the reaction MoO2(acac)2* → MoO2(CH3C(O)CHC(CH2)O)(acac)* + H* on Mo(321) precovered with 5.4 Si per nm² (1.67 nm² cell, acac: acetylacetonate) was studied in r²SCAN+rVV10//rev-vdW-DF2 (remark: the same calculation in rev-vdW-DF2 missed its lab check on clean surfaces' barriers; the clean surface was searched harder than the layer; it binds differently on the clean surface), where its transition-state destabilisation relative to the clean surface, both energies referenced to the gas (positive = less stable) equals 3.50 eV.
the reaction RuCp2* → Ru(cyclo[CCHCHCHCH])(Cp)* + H* on Ru(10-15) precovered with 1.8 (Cp) per nm² (1.69 nm² cell) was studied in rev-vdW-DF2 (remark: this method missed its lab check on clean surfaces' barriers; it binds differently on the clean surface), where its transition-state destabilisation relative to the clean surface, both energies referenced to the gas (positive = less stable) equals 1.13 eV.
the reaction AlH3(N(CH3)3)* → AlH2(N(CH3)3)* + H* on Rh(111) precovered with 1.9 acac per nm² (1.57 nm² cell, acac: acetylacetonate) was studied in RPBE//rev-vdW-DF2 (remark: the clean surface's cell may differ in width; the top lies below the separated reactants or products), where its transition-state destabilisation relative to the clean surface, both energies referenced to the gas (positive = less stable) equals 0.64 eV.
Within RPBE//rev-vdW-DF2, H2O2* → 2 OH* on Cp-precovered Ir(111) (1.9 Cp/nm²) (1.61 nm² cell) (remark: the layer has a lower arrangement that the search missed; the clean surface's cell may differ in width; the top lies below the separated reactants or products) is found to have a transition-state destabilisation relative to the clean surface, both energies referenced to the gas (positive = less stable) of -0.04 eV.